Simulation summary

DFT-PBE gives a neutral indium-site vacancy in Ta6InSn [Pm-3] (32-site supercell) a mean radial displacement of the defect's first coordination shell (positive outward) of -0.112 angstrom and a maximum host-atom displacement of 0.128 angstrom.
LAK predicts that Ag6BiSbSe6 [R3] has a m_e* of 0.44 m_e.
PET-OMAD-S+D3(BJ) (machine-learned potential) gives the (111) K2Te surface [Fm-3m] (9.5 Å thick) a surface energy γ of 0.28 J/m².
DFT-PBE predicts that arsenic-site sulfur (site 6 of 7) in ordered In0.5Al0.5As0.875Sb0.125 [Pm] (on 1 of 14 sublattice sites) has a substitutional energy of 0.00 eV.
DFT-PBEsol predicts that sulfur-site bromine in wurtzite CdS [P63mc] (on 1 of 24 sublattice sites) has a lattice constant a of 4.144 angstrom, a unit-cell parameter c of 6.761 angstrom, an average bond length at the dopant site (4 nearest neighbors) of 2.840 angstrom and a change in cell volume per atom of 1.740 %.
LAK gives titanium-site zirconium in Hf2TiC3 [P-3m1] (on 1 of 4 sublattice sites) a density of states N(E) averaged over approximately E_F ± 0.4 eV of 0.118 states/eV per atom.
WC predicts that the (001) HfZr2N3 surface [I4/mmm] (6.9 Å thick) has a density of states N(E) averaged over approximately E_F ± 0.2 eV of 0.328 states/eV per atom.
r2SCAN+D3(BJ) predicts that a two-dimensional crystal of HfZrTiS6 [R3] (1 layer thick) has a m_e* of 0.58 m_e.
DFT-PBE predicts that a neutral sodium-site vacancy in Na2CaOF2 [P4/mmm] (24-site supercell) has a mean radial displacement of the defect's first coordination shell (positive outward) of 0.117 angstrom and a maximum host-atom displacement of 0.163 angstrom.
DFT (LDA) predicts that a two-dimensional crystal of MoSeTe [R3m] (2L) (remark: doubtful) has an ionization energy of 5.70 eV.
WC predicts that PtCu4Al2 [R3m] has a density of states N(E) averaged over approximately E_F ± 0.4 eV of 0.343 states/eV per atom.
DFT-PBEsol predicts that PtPdSe4 [P21/c] has an enthalpy of formation of -0.27 eV/atom.